Simulation summary

At the MACE-MPA-0 (machine-learned potential) level, orthorhombic In1 Mo2 Te8 Zr2 (Imm2, #44) (+0.5% biaxial strain in the (001) plane) shows an E_strain of 0.315 meV per atom and a mean in-plane stress (negative in compression) of 0.341 GPa.

According to bond-order (force field), ZnCdTe2 (R3m) (+0.75% biaxial strain in the (0001) plane) has an E_strain of 1.031 meV per atom and a mean in-plane stress (negative in compression) of 0.675 GPa.

At the r²SCAN level, monoclinic Hf1 O8 Ru2 Ti1 (P2/m, #10) (+2.4% uniaxial strain along [100], other dimensions held) shows an E_strain of 5.219 meV per atom and a uniaxial stress (+ tensile, − compressive) of 6.727 GPa.

At the r²SCAN level, orthorhombic C1 Si1 (Pmm2, #25) (+2.4% biaxial strain in the (010) plane) (remark: doubtful) shows an E_strain of 13.16 meV per atom.

According to GFN1-xTB (tight binding), tetragonal Si2 Sn1 (I-4m2, #119) (+0.8% biaxial strain in the (110) plane) has an E_strain of 0.954 meV per atom and a mean in-plane stress (negative in compression) of 0.757 GPa.

According to GGA-PBEsol, baddeleyite-type HfO₂ (-1.2% biaxial strain in the (001) plane) has an E_strain of 4.716 meV per atom and a mean in-plane stress (negative in compression) of -5.431 GPa.

According to MACE-MPA-0 (machine-learned potential), orthorhombic Ca2 F6 Mg2 O1 (Pmmn, #59) (-2% biaxial strain in the (001) plane) has an E_strain of 4.971 meV per atom and a mean in-plane stress (negative in compression) of -3.171 GPa.

According to LDA, SnGeTe2 (R-3m) (+2.4% biaxial strain in the (0001) plane) has an E_strain of 8.714 meV per atom and a mean in-plane stress (negative in compression) of 1.950 GPa.

According to GFN1-xTB (tight binding), HfGeSi4N8 (Pm) (+2.25% uniaxial strain along [010], other dimensions held) has an E_strain of 5.925 meV per atom and a uniaxial stress (+ tensile, − compressive) of 6.770 GPa.

According to GGA-PBEsol, berlinite (AlPO₄) (-4.5% uniaxial strain along [11-20], other dimensions held) has an E_strain of 5.784 meV per atom and a uniaxial stress (+ tensile, − compressive) of -2.669 GPa.

According to SevenNet-l3i5 (machine-learned potential), Sn2Si3Ge5 (R3m) (+2.25% shear strain between [010] and [001]) has an E_strain of 1.019 meV per atom and a tangential stress of 0.588 GPa.

At the PET-OMAD-S+D3(BJ) (machine-learned potential) level, rhombohedral Al2 N7 Sc5 (R-3m, #166) (+4.5% uniaxial strain along [11-20], other dimensions held) shows an E_strain of 26.48 meV per atom and a uniaxial stress (+ tensile, − compressive) of 17.68 GPa.